Computed values

Ca4Sc2Ga4O13 in I-42m, #121 by PBEsol → mean electronic relative permittivity 3.126, long-wavelength refractive index (mean over directions) 1.768, birefringence (extraordinary less ordinary index) -0.003
Rb2HfBr6 in I4/m, #87 by r2SCAN → mean electronic relative permittivity 3.148, long-wavelength refractive index (mean over directions) 1.774, birefringence (extraordinary less ordinary index) -0.002
Ba2Ag5LaSe5S in Cm, #8 by PBEsol (remark: doubtful) → mean electronic relative permittivity 8.522, long-wavelength refractive index (mean over directions) 2.919
rhombohedral perovskite potassium niobium oxide by r²SCAN+D3(BJ)-ATM → mean electronic relative permittivity 4.932, long-wavelength refractive index (mean over directions) 2.221, birefringence (extraordinary less ordinary index) -0.091; vs experiment: KNbO3 (Amm2): electronic permittivity 4.69; KNbO3 (amorphous): refractive index 2.119 (barrier layer amorphised by He ion implantation, waveguide mode profiling); KNbO3 (orthorhombic, Amm2): size of the birefringence 0.1789 (single crystal, at 532 nm)
RbAlBrCl5 in P1, #1 by r2SCAN → mean electronic relative permittivity 2.426, long-wavelength refractive index (mean over directions) 1.558
ZnCdTe2 in Pmn21 by SOGGA11 → mean electronic relative permittivity 6.506, long-wavelength refractive index (mean over directions) 2.551
Be4Zn3CdSe8 in P1, #1 by PBEsol → mean electronic relative permittivity 6.749, long-wavelength refractive index (mean over directions) 2.598
MgCdSSe in P3m1, #156 by PBEsol (remark: doubtful) → mean electronic relative permittivity 5.492, long-wavelength refractive index (mean over directions) 2.343
K3Zn2F7 in I4/mmm by r²SCAN+D3(BJ) → mean electronic relative permittivity 2.165, long-wavelength refractive index (mean over directions) 1.471, birefringence (extraordinary less ordinary index) -0.007
RbH2I in Pmmn, #59 by EV93 → mean electronic relative permittivity 2.328, long-wavelength refractive index (mean over directions) 1.526
ScIn2GaN4 in C2/m, #12, biaxially strained by +1.5% in the (010) plane by r²SCAN+D3(BJ) → mean electronic relative permittivity 8.836, long-wavelength refractive index (mean over directions) 2.973
MgBiO3 in R-3 by PBEsol (remark: doubtful) → mean electronic relative permittivity 7.474, long-wavelength refractive index (mean over directions) 2.734